Calculated properties

At the r²SCAN+rVV10 level, a neutral Cr interstitial in AlCrSe$_{3}$ in Cmc2$_{1}$ (30-atom cell) shows a M$_{tot}$ per cell of 24 μB and a highest spin magnetic moment among all atomic sites of 3.842 μB.